Computed values

Calculations on Zr3CoIr2ZnAl2 [Amm2] with DFT-r2SCAN yield a computed SOC-corrected band gap of 0.00 eV.

With DFT-r2SCAN, we obtain for Na2Mg2FeH8 [Pbam] a 11 component of the elastic stiffness tensor in Voigt notation of 74.4 GPa, a 12 component of the elastic stiffness tensor in Voigt notation of 20.5 GPa, a 13 component of the elastic stiffness tensor in Voigt notation of 14.7 GPa, a 22 component of the elastic stiffness tensor in Voigt notation of 85.3 GPa, a 23 component of the elastic stiffness tensor in Voigt notation of 28.6 GPa and a 33 component of the elastic stiffness tensor in Voigt notation of 130 GPa.

Calculations on LaGaAl2 [Amm2] with DFT-r2SCAN (remark: metallic, and in good metals electrons carry most of the heat) yield a B/G of 1.53, a longitudinal wave velocity of 5.04 km/s, a shear wave velocity of 2.98 km/s, a mean sound velocity vm of 3.30 km/s, a ΘD of 350 K and a minimum lattice thermal conductivity of 0.78 W/(m·K).

Calculations on Pd₇Bi₂SbAs₂ [#139] with DFT-r2SCAN yield a ⟨q_Bader⟩(Pd) of -0.24 e, a ⟨q_Bader⟩(Bi) of 0.45 e, a ⟨q_Bader⟩(Sb) of 0.56 e and a ⟨q_Bader⟩(As) of 0.13 e.